Calculated properties

DFT (r2SCAN) run on BeAg2SiS4 (I-4) finished: one-dimensional rms displacement of Ag atoms at 298 K = 0.153 Å, one-dimensional rms displacement of Be atoms at 298 K = 0.106 Å, one-dimensional rms displacement of Si atoms at 298 K = 0.088 Å, one-dimensional rms displacement of S atoms at 298 K = 0.102 Å
DFT (r2SCAN) run on HfFe2Al5 (I4/mmm) finished: Curie transition temperature = 554 K, mean-field critical temperature = 1260 K, energy span of the magnon dispersion = 497 meV
DFT (r2SCAN) run on In2Au2SrBa (P-3m1), 197Au Mössbauer spectroscopy finished: QS(Au) = 3.10 mm/s, EFG Vzz (Au) = 29.2 ×10²¹ V/m², electric field gradient asymmetry η at the gold nucleus = 0.00
DFT (r2SCAN) run on MgZrAu (P63/mmc), 197Au Mössbauer spectrum finished: QS(Au) = -0.34 mm/s, EFG Vzz (Au) = -3.20 ×10²¹ V/m², electric field gradient asymmetry η at the gold nucleus = 0.00
r2SCAN+rVV10 run on Hg2BaBr6 (C2/c) finished: EFG Vzz (Hg) = -35.8 ×10²¹ V/m², electric field gradient asymmetry η at the mercury nucleus = 0.55
HSE06+SOC run on perovskite SrTaO2N (I4/mcm) finished: conductivity-to-relaxation-time ratio (undoped, a direction, 900 K) = 3.1e-05 ×10¹⁸ per Ω m s, c-axis electrical conductivity per relaxation time σ/τ of the undoped material at 900 K = 0.00017 ×10¹⁸ per Ω m s
DFT (r2SCAN) run on Sr3Li4Si2N6 (C2/m) finished: polaronic electron mass = 1.9 m0
r2SCAN+U run on Y3VO5(OH)3 (P21/m), at 300 K finished: frequency at which the normalised accumulated lattice thermal conductivity for 100 nm crystallites reaches 90% = 233 cm^-1
r2SCAN+rVV10 run on tetragonal PbTiO3(210) on top of cation-ordered rock-salt Li3NbO4(100) finished: interfacial dipole energy = 0.49 eV
r2SCAN+rVV10 run on La2PtTe (R-3m) finished: EFG Vzz (Pt) = -4.19 ×10²¹ V/m², electric field gradient asymmetry η at the platinum nucleus = 0.00
r2SCAN with HSE06 band edges run on zirconia (Pca21), potassium atom occupying a zirconium lattice site, in the growth limit that most favours this defect finished: E_form (EF at midgap) = 1.60 eV
r2SCAN+rVV10 run on R-3c IrF3(10-11) on P42/mnm MnF2(100) finished: interfacial work of separation = 0.41 J/m²
r2SCAN with HSE06 band edges run on brookite TiO2 (Pbca), Si on Ti's site, in the growth that favours it most finished: formation energy at the VBM for charge state +1 = 0.47 eV, formation energy at the VBM for charge state 0 = 1.15 eV
r2SCAN+rVV10 run on O2RhF6 (P-1) finished: O–O nearest-neighbor distance = 1.17 Å, shortest Rh–F bond length = 1.83 Å
r2SCAN+SOC run on Ti2MnTe6 (C2/m) finished: orbital magnetic moment of manganese with spins along [−0.37 0 1] = 0.062 μ_B, orbital magnetic moment of titanium with spins along [−0.37 0 1] = 0.006 μ_B
DFT (r2SCAN) run on Pt2PdSn (P4/mmm) finished: EFG Vzz (Pt) = -19.7 ×10²¹ V/m², electric field gradient asymmetry η at the platinum nucleus = 0.01